Computed values

[r2SCAN meta-GGA] Sr2Ni4AlGe3 in P-4m2, tetragonal, neutral germanium monovacancy (4-fold site), supercell of 30 atoms: mean outward shift of the defect site's first shell of neighbours = 0.134 Å, largest shift of a host atom = 0.142 Å
[r2SCAN meta-GGA] In6AlP5Sb2 in P1, triclinic, neutral indium monovacancy (site 1 of 6), supercell of 28 atoms: mean outward shift of the defect site's first shell of neighbours = -0.388 Å, largest shift of a host atom = 0.756 Å
[DFT (PBEsol)] SmZn2Al2 in I4/mmm, tetragonal, neutral antisite aluminum on the samarium sublattice, supercell of 25 atoms (remark: not the ground state): mean outward shift of the defect site's first shell of neighbours = -0.008 Å, largest shift of a host atom = 0.090 Å
[r2SCAN meta-GGA] Ta2V3Mo in R-3m, rhombohedral, neutral antisite molybdenum on the vanadium sublattice, supercell of 24 atoms: mean outward shift of the defect site's first shell of neighbours = 0.020 Å, largest shift of a host atom = 0.028 Å
[DFT (PBEsol)] RbAlS2 in C2, monoclinic, neutral rubidium monovacancy, supercell of 32 atoms: mean outward shift of the defect site's first shell of neighbours = 0.025 Å, largest shift of a host atom = 0.434 Å
[r²SCAN+rVV10] MnPd2O6 in P-31m, trigonal, neutral oxygen monovacancy, supercell of 27 atoms: mean outward shift of the defect site's first shell of neighbours = -0.006 Å, largest shift of a host atom = 0.117 Å
[r2SCAN meta-GGA] La2Pd3TiGe4 in P-4m2, tetragonal, neutral palladium monovacancy (4-fold site), supercell of 30 atoms: mean outward shift of the defect site's first shell of neighbours = 0.012 Å, largest shift of a host atom = 0.027 Å
[r2SCAN meta-GGA] In8PAs6Sb in Cm, neutral As vacancy (site 4 of 6), 32-atom cell: mean outward shift of the defect site's first shell of neighbours = -0.132 Å, largest shift of a host atom = 0.681 Å
[r2SCAN meta-GGA] MgRu6As4 in P-6m2, neutral Mg-on-As antisite (6-fold site), 33-atom cell: mean outward shift of the defect site's first shell of neighbours = 0.100 Å, largest shift of a host atom = 0.135 Å
[r2SCAN meta-GGA] Ca2Pt3InGa4 in P-4m2, tetragonal, neutral antisite platinum on the gallium sublattice (site 1 of 3), supercell of 30 atoms: mean outward shift of the defect site's first shell of neighbours = 0.121 Å, largest shift of a host atom = 0.146 Å
[r2SCAN meta-GGA] Pd5Ag4 in I4/mmm, tetragonal, neutral palladium monovacancy (next to 6 Ag and 6 Pd), supercell of 27 atoms: mean outward shift of the defect site's first shell of neighbours = -0.028 Å, largest shift of a host atom = 0.078 Å
[r2SCAN meta-GGA] CrPd3 in Fmmm, orthorhombic, neutral palladium monovacancy (site 1 of 3), supercell of 32 atoms: mean outward shift of the defect site's first shell of neighbours = -0.048 Å, largest shift of a host atom = 0.062 Å